Calculated properties

* C2/c Al₂Ge₂O₇ (100) with a Fm-3m Cu (100) overlayer: r²SCAN+rVV10 minimum atom–atom distance between film and substrate 1.93 Å, interface dipole -2.62 eV
* I4₁/amd LuVO₄ (110) with an Im-3m Na (111) overlayer: r²SCAN+rVV10 minimum atom–atom distance between film and substrate 2.21 Å, interface dipole -2.20 eV
* Cmcm ZrSi2(010) on I4/mmm Ba4As2O(001): r²SCAN+rVV10 with HSE06 band edges (remark: this method failed a lab check: a barrier's change between two metals on one substrate) Ec − EF at the interface 0.0460 eV, EF − Ev at the interface 1.09 eV
* P6₃/mmc Ta₂AlC (0001)/I-42d AgGaSe₂ (103): r²SCAN+rVV10 with HSE06 band edges (remark: this method failed a lab check: a barrier's change between two metals on one substrate) Ec − EF at the interface 0.0795 eV, EF − Ev at the interface 1.31 eV
* P6₃/mmc Zr (10-11) with a P4/mbm Mo₃B₂ (100) overlayer: r²SCAN+rVV10 work of interfacial separation 5.62 J m⁻², minimum atom–atom distance between film and substrate 2.34 Å, work function difference (Mo₃B₂ minus Zr) 0.863 eV
* Fm-3m LuS (100)/Cmcm InVO₄ (010), fit 2: r²SCAN+rVV10 with HSE06 band edges (remark: this method failed a lab check: a barrier's change between two metals on one substrate) Ec − EF at the interface 0.930 eV, EF − Ev at the interface 3.72 eV
* I4/mcm SrS₂ (100)/Fm-3m SnTe (100) heterojunction, fit 2: r²SCAN+rVV10 with HSE06 band edges barrier height for holes going from SrS₂ to SnTe -1.16 eV, barrier height for electrons going from SnTe to SrS₂ 0.959 eV
* P6₃/mmc AgCoO₂ (0001) with a P-3m1 PtSe₂ (0001) overlayer: r²SCAN+rVV10 (remark: this method failed a lab check: work of separation) work of interfacial separation 1.09 J m⁻²
* P6₃/mmc Lu (10-10)/Pca2₁ ZrO₂ (100): r²SCAN+rVV10 with HSE06 band edges (remark: this method failed a lab check: a barrier's change between two metals on one substrate) Ec − EF at the interface 0.952 eV, EF − Ev at the interface 4.55 eV
* Mo0.5W0.5S2 on MoSSe: r²SCAN+rVV10 with HSE06 band edges barrier height for electrons going from MoSSe to Mo₀.₅W₀.₅S₂ -0.340 eV
* R-3c Al₂O₃ (0001) with a R-3c RhF₃ (0001) overlayer, fit 2: r²SCAN+rVV10 work of interfacial separation 3.48 J m⁻², minimum atom–atom distance between film and substrate 1.83 Å, interface dipole 0.884 eV
* inverse perovskite Sc₃InN: r2SCAN incompressibility 113 GPa
* Fm-3m RbI (100)/I4₁/a SrMoO₄ (001) heterojunction: r²SCAN+rVV10 with HSE06 band edges barrier height for holes going from RbI to SrMoO₄ 1.87 eV, barrier height for electrons going from SrMoO₄ to RbI 1.30 eV
* P6₃mc MoN (10-10)/F-43m GaP (110): r²SCAN+rVV10 with HSE06 band edges (remark: this method failed a lab check: a barrier's change between two metals on one substrate) Ec − EF at the interface 0.883 eV, EF − Ev at the interface 1.33 eV
* P63/mmc K3As(10-10) on I-42d CuInSe2(103): r²SCAN+rVV10 with HSE06 band edges barrier height for holes going from K₃As to CuInSe₂ 0.510 eV, barrier height for electrons going from CuInSe₂ to K₃As 0.497 eV
* LaScO3/La0.5Bi0.5ScO3 on LaScO3(001): a dielectric-dependent hybrid + SOC (remark: this method failed a lab check: barrier for electrons) barrier height for electrons going from LaScO₃ to La₀.₅Bi₀.₅ScO₃ -1.57 eV